Compound & Space group & System & Functional & Remark & Result \\
\hline
cubic Ti3Sn & Pm-3m, no. 221 & - & LDA & - & N(E) within ~0.4 eV of E_F 1.548 states/eV per atom \\
tetragonal NiAuIn4 & P4/mmm, no. 123 & neutral Va_Au, 24-atom cell, from the pure elements & LDA & doubtful: it includes the strain energy of another functional's geometry & ΔE_f 1.50 eV \\